| formula | symmetry | system | theory | remark | spacing of the Si-Si neighbours stretched most by the load at 12.5% strain in tension [Å] | spacing of the Si-Si neighbours stretched most by the load at 15% strain in tension [Å] | spacing of the Si-Si neighbours stretched most by the load at 17.5% strain in tension [Å] | spacing of the Si-Si neighbours stretched most by the load at 20% strain in tension [Å] |
|---|---|---|---|---|---|---|---|---|
| Si | Fd-3m, #227 | ordered N-for-Si substitution (1 per 16 Si sites), neutral Si15N supercell, space group R3m, uniaxial tension along [111], all other stress components relaxed | r²SCAN | run without spin, though a magnetic state lies lower at the highest stress; the cell distorts with no load, and only one orientation of that was followed | 2.598 | 2.676 | 2.781 | 2.911 |